Simulation summary

With SevenNet-l3i5+D3(BJ) (machine-learned potential), we obtain for Au3Na2RbSb2 (R-3m) a volume of 26 Å³/atom.